Calculated properties

With B2GP-PLYP-D3(BJ)//ωB97X-D3(BJ), we obtain for dissociative attachment of a free electron to an isolated SBr molecule to form S⁻ and Br (remark: not checked against measurements) a thermochemical onset at 0 K of 0.39 eV. Calculations on the gas-phase reaction Sn(NEt2)4 + NH3 → Sn(NH2)(NEt2)3 + HNEt2 with r²SCAN-D4//PBE0-D3(BJ) (remark: not checked against measurements; the barrier from the reactants' complex may be much higher) yield a Δ‡H (one step, 298 K, from separated reactants) of 22.5 kJ mol⁻¹. With DD-RSH-CAM, we obtain for the F_O defect in monoclinic Ga2O3 (4i site, CN = 3 (Ga), mean d = 1.91 Å) a shortest F–Ga separation, defect charge +1 of 1.93 Å and an off-center displacement of F (charge state +1) of 0.12 Å. Calculations on the gas-phase dissociative electron attachment e⁻ + TaF5(thf) → TaF4(thf)⁻ (as loosely held pieces) + F (thf: tetrahydrofuran) with B2GP-PLYP-D3(BJ)//ωB97X-D3(BJ) (remark: not checked against measurements) yield a thermochemical onset at 0 K of 5.19 eV. With r²SCAN+rVV10, we obtain for a loss peak (mostly the O-H stretch of OH bonded to two Al) in the infrared difference spectrum (after less before, reacting groups only, field normal to the surface, 20 cm-1 line width) of the step O-H* + SiCl4 → O-SiCl3* + HCl on hydroxylated α-Al2O3(0001), with 15.3 bridging OH per nm² (1.4 nm² cell) (remark: such values missed their lab check in r2SCAN+rVV10; the product may have lower forms) a vibrational frequency in the harmonic approximation of 3865 1/cm. Calculations on interstitial Ta in hexagonal La2O3 (P-3m1) with HSE06 (remark: a lower state may be missing; a further charge may be stable; this method missed its lab check) yield a most positive thermodynamically stable charge state of 5 e and a lower end of the stable charge-state range of 0.00 e. With r²SCAN ΔSCF on HSE06 geometries, we obtain for an O atom (bonded to 2 Si at 1.54 to 1.66 Å with an angle of 160°; 2.4 Å from the defect's centre; 2.8 Å into the amorphous SiO2 from the interface) at an O vacancy (charge +2; 0.4 Å into the amorphous SiO2 from the interface) in a stack of amorphous SiO2 on amorphous InGaZnO4 (model 2) (remark: atoms' shifts narrowly missed their lab check; one small model of the interface; includes a wider rearrangement of the stack; a final state kept from drawing electrons into an empty level) an O 1s binding energy shift with respect to the same atom without the defect of 1.95 eV. Calculations on Hf2Pd2In (P4/mbm) (r2SCAN structure) with r²SCAN+SOC yield a Sharvin conductance per unit area through the (001) plane of 0.699 ×10¹⁵ S/m², a Sharvin conductance per unit area through the (100) plane of 0.273 ×10¹⁵ S/m², a Sharvin conductance per unit area through the (110) plane of 0.253 ×10¹⁵ S/m², a Sharvin conductance per unit area through the (101) plane of 0.648 ×10¹⁵ S/m² and a Sharvin conductance per unit area through the (111) plane of 0.611 ×10¹⁵ S/m².